Computed values

Calculations on polar orthorhombic (Pca21) HfO2 with Mg on 3.12% of the cation sites and W on 3.12% of the cation sites (stress-free, one quasi-random Hf30MgWO64 cell, uniform polarization reversal with the polar and spacer layers swapping roles) with r²SCAN+rVV10 yield a transition-state volume per cation of 35.07 Å³ and a calculated energy band gap (at the transition state) of 3.3 eV.